| compound | case | functional | remark | infrared intensity (per cell, field normal to the surface) [km/mol] |
|---|---|---|---|---|
| α-cristobalite SiO2(101) with 4.9 single silanols per nm² | band of the Si-O stretch of OH bonded to Si (mixed with the bend of OH bonded to Si; motion of the slab's own bonds; the lower in wavenumber of 2 such; one mode per cell) at the reacting site after the step Hf-O-H* + ZrCl4 → Hf-O-ZrCl3* + HCl (earlier: HfCl4 binds at O-H and loses Cl as HCl, then H2O replaces the grafted group's Cl with OH, releasing HCl (three times)), 1.6 nm² cell | r2SCAN+rVV10 | not checked against measurements; the product may have lower forms | 2.1 |